{"formula": "substitutional Zn at the Rh site 4.3 Å below the Al/Rh-terminated RhAl(110) surface", "xc": "RPBE on rescaled rev-vdW-DF2 geometries", "remark": "the same calculation in rev-vdW-DF2 missed its lab check on pure metals", "reaction energy ΔE for host + Zn(s) → Zn-substituted host + Rh(s) [eV]": 2.55}
{"formula": "H in place of one Cu atom 4.1 Å below the Cu(111) surface", "case": "H sits at the side of the vacancy, whose formation is included", "xc": "RPBE on rescaled rev-vdW-DF2 geometries", "remark": "the same calculation in rev-vdW-DF2 missed its lab check on pure metals", "substitution energy (H taken from gaseous ½ H2, Cu returned to solid Cu) [eV]": 1.29}
{"formula": "Si antisite (Ni site, 3.3 Å below the surface) in Ni/Si-terminated NiSi(010)", "case": "unit cell with b < a < c", "xc": "BEEF-vdW on rescaled rev-vdW-DF2 geometries", "remark": "the same calculation in rev-vdW-DF2 missed its lab check on pure metals", "ΔE for host + Si(s) → host with Si replacing one Ni + Ni(s, ferromagnetic) [eV]": 2.42, "segregation energy E_seg with respect to the same type of site at a depth of 5.0 Å (negative if this site is favoured) [eV]": -0.06}
{"formula": "substitutional cobalt impurity on a host site 2.2 Å below the stepped (211) face of iridium", "xc": "r2SCAN+rVV10 on rescaled rev-vdW-DF2 geometries", "remark": "the same calculation in rev-vdW-DF2 missed its lab check on pure metals", "substitutional incorporation energy of Co from its ferromagnetic elemental solid, with the displaced Ir placed in solid Ir [eV]": -0.23, "segregation energy E_seg with respect to the same type of site at a depth of 4.6 Å (negative if this site is favoured) [eV]": -0.37}